GaN, Cd–Zn defect pair (CdGa–ZnGa), defect charge -1, electron spin 1/2, point symmetry ~C1
functional: DD-PBE0 on HSE06 geometries
sum of Cd atomic spin populations: 0.04 electrons
sum of Ga atomic spin populations: -0.01 electrons
sum of N atomic spin populations: 0.94 electrons
sum of Zn atomic spin populations: 0.03 electrons